DFT results

Q: What does r2SCAN+U with independent particles and HSE06's gap give for Mn3O4 (I41/amd) (gap: HSE06, wavelength: 193, thickness: 500)?
A: The linear absorption coefficient at a wavelength of 193 nm is 72.75 per μm, the theoretical maximum solar cell efficiency for a film 500 nm thick is 6.8 %, the independent-particle electronic dielectric constant is 4.65 and the Abbe's number is 11.4.